We ran DFT (r2SCAN) on Zr3NiGe2 [Pnma] and found that its rigidity modulus is 74 GPa and its Young's modulus of elasticity is 187 GPa. When Cu2HgS2Se2Sn [C2, #5] is calculated with HSE06+D3, the computed E_g^dir is 0.66 eV, the computed electronic band gap E_g with SOC included is 0.64 eV, the volumetric mass density is 6.27 g/cm^3 and the energy relative to competing phases is 3 meV per atom. We ran DFT (r2SCAN) on a dilute Os dopant in C2Hf3N [P-3m1, #164] and found that its osmium heat of solution is 2.34 eV, its solution energy of Os at the solubility limit is 2.34 eV and its V(cell with one Os solute) − V(pristine cell) is -5.3 Å^3. We ran DFT (r2SCAN) on a (01-12)-oriented surface of O3Sc2 [R-3c, #167] and found that its ionisation energy is 5.59 eV. We ran r2SCAN+rVV10 on SbSn5Te4 [I4/m, #87] and found that its computed band gap is 0.00 eV. We ran the study of a defect (r2SCAN, against HSE06's band edges) on Cu on Ge's site in Ge4Se3S [Pmn21] and found that its ΔH_f of the defect at E_F = E_VBM + E_g/2 in its most favorable growth limit is -0.02 eV. When a neutral vacant Se site in Mg4Se3Te [R-3m, #166] (at the Se-rich extreme) is calculated with r2SCAN+rVV10, the E_f is 4.52 eV. When Ag5Pt [P-62m, #189] is calculated with DFT (r2SCAN), the E_f is -0.01 eV atom⁻¹.